compound; symmetry; system; theory; remark; substitution energy [eV]
TiNbN₂; Pmm2, No. 25; Hf-for-Nb substitution (Hf_Nb), 1 out of 8; PET-OMAD-S (machine-learned potential); -; -0.21
SrAuAs; Cmcm, No. 63; Si-for-As substitution (Si_As), biaxially strained by +3% in the ordered crystal's own (101̄0) plane, 1 out of 8; r2SCAN+D3(BJ); doubtful: it includes the strain energy of another functional's geometry; 0.83
SnMoS₄; Pmmn, No. 59; Br-for-S substitution (Br_S) (next to 2 Mo and 1 Sn), 1 out of 16; PBE+D3(BJ); -; -0.29
berndtite (SnS₂); P3̄m1, No. 164; Hf-for-Sn substitution (Hf_Sn), 1 out of 9; PBE+D3(BJ); -; -2.88
SnSi3; P3m1; Ga substituting for Sn, 1 in 9; r2SCAN; -; -0.41
Zr₂Ta₅C₇; P1̄, No. 2; vanadium-for-Ta substitution (site 1 of 3), 1 out of 10; PBE; doubtful: it includes the strain energy of another functional's geometry; 0.86
W₂AlGaB₂; C2, No. 5; Pb-for-Al substitution (Pb_Al), 1 out of 5; PBEsol; doubtful: it includes the strain energy of another functional's geometry; 3.77
AgO₄I; I4̄2m, No. 121; S-for-I substitution (S_I), 1 out of 4; SevenNet-l3i5+D3(BJ) (machine-learned potential); -; -4.40
ordered Ge₀.₂₅Si₀.₇₅O₂; Cmmm, No. 65; B-for-Si substitution (B_Si) (site 2 of 2), 1 out of 6; revPBE+D3(BJ); doubtful: it includes the strain energy of another functional's geometry; 6.02
HfSSe; -; I-for-Se substitution (I_Se) (site 1 of 3) in a sheet, 1 out of 9; PET-OMAD-S (machine-learned potential); -; 0.18
Ag₆InSn; Pmm2, No. 25; Ge-for-In substitution (Ge_In), 1 out of 4; LDA; doubtful: it includes the strain energy of another functional's geometry; 0.25
ordered Ge₀.₅Si₂.₅N₄; Pm, No. 6; O-for-N substitution (O_N) (site 7 of 8), 1 out of 16; vdW-DF; doubtful: it includes the strain energy of another functional's geometry; 1.21
ordered Cd₀.₇₅Zn₀.₂₅Se; P4̄3m, No. 215; In-for-Zn substitution (In_Zn), 1 out of 4; PBE; doubtful: it includes the strain energy of another functional's geometry; 0.77
MoVSeTe₃; P3m1, No. 156; P-for-Te substitution (P_Te) (site 1 of 3), 1 out of 12; r2SCAN+D3(BJ); -; 0.53
ordered AlP₀.₇₅As₀.₂₅; P4̄m2, No. 115; Se-for-P substitution (Se_P) (site 2 of 2), biaxial ε∥ = +1.5% on (001), doping level 1/12; MACE-MPA-0 (machine-learned potential); -; -0.07
cotunnite-type CaH₂; Pnma, No. 62; Y-for-Ca substitution (Y_Ca), 1 out of 8; MACE-MPA-0 (machine-learned potential); -; 0.11
AgLi₅AlSn; R3m, No. 160; Mg-for-Ag substitution (Mg_Ag), 1 out of 4; PET-OMAD-S (machine-learned potential); -; 0.22
LaPtSb; F4̄3m, No. 216; Cd-for-Sb substitution (Cd_Sb), 1 out of 8; PET-OMAD-S (machine-learned potential); -; 1.51
Cd₂Zn₃S₃Te₂; R3m, No. 160; Cl-for-Te substitution (Cl_Te) (site 2 of 2), 1 out of 8; PET-OMat-S (machine-learned potential); -; -0.39
Pd; Fm-3m; Au substituting for Pd, 1 in 27; PBEsol; doubtful: it includes the strain energy of another functional's geometry; -0.12
Zr4Co7Si6; Im-3m; W substituting for Zr, 1 in 8; PBEsol; -; 2.41
Nb6AlSiC4; P-6m2; Cl substituting for C (site 2 of 2), 1 in 16; SevenNet-0 (machine-learned potential); -; 0.70
ReMoS₂Te₂; P3m1, No. 156; Bi-for-Te substitution (Bi_Te) (next to 3 Re), 1 out of 8; LDA; doubtful: it includes the strain energy of another functional's geometry; -0.06
CdMg₂ZnO₄; Amm2, No. 38; In-for-Zn substitution (In_Zn), 1 out of 4; PBEsol; -; 0.40